Simulation summary

SnWS4 [P2/m] by optB88-vdW => atomic volume 21.9 Å3/atom
Sr4ZnCdBi4 [Cm, no. 8] by DFT-r2SCAN => unit cell dimension a 18.05 Å, cell length b 4.830 Å, lattice constant c 8.013 Å, D_calc 6.485 g cm⁻³, average nearest-neighbour interatomic distance 3.092 Å, β (conventional cell) 91.03 °
Cs2MoOBr5 [I4mm, no. 107], +3% equibiaxial strain in (001) by N12-SX => net magnetic moment μ 0.11 μB/atom
Ca2AgAlS4 [I-42m] by DFT-PBEsol => directional harmonic mean hole mass ⟨1/mh*⟩⁻¹ 1.815 m_e, Hill shear modulus 4.95 GPa, VRH-averaged elastic modulus E 14.40 GPa, single-crystal elastic constant C11 57.47 GPa, single-crystal elastic constant C12 49.87 GPa, single-crystal elastic constant C13 47.84 GPa
Cd4SSe2Te [P3m1, no. 156] by mTASK => calculated Eg^dir 1.540 eV
InGaAl2N4 [R-3m, no. 166], pressure: 20 GPa by DD-RSH-CAM => calculated energy band gap 4.63 eV
Ce2N2Se [P-3m1, no. 164], -3% equibiaxial strain in (0001) by DFT-HSE06 => calculated energy band gap 1.91 eV
Ba4SrTe5 [R-3m, no. 166], [0001] axis strained uniaxially by +2.4% by MS-PBEl => atomic volume 44.1 Å3/atom
La7In [Fm-3m, no. 225], [110] axis strained uniaxially by +3% by DFT-HSE06 => min. optical phonon freq. at Γ (imag. as negative) -35.99 cm-1
LiCu3TiTe4 [P-43m, no. 215], +4.5% equibiaxial strain in (111) by DFT-PBEsol => atomic volume 24.9 Å3/atom
La4Ga2O [I4/mmm, no. 139] by DFT (LDA) (remark: doubtful: it includes the strain energy of another functional's geometry) => E_f -1.14 eV atom⁻¹
CoRh3Si8 [P422, no. 89] by DFT-r2SCAN => E_f -0.33 eV atom⁻¹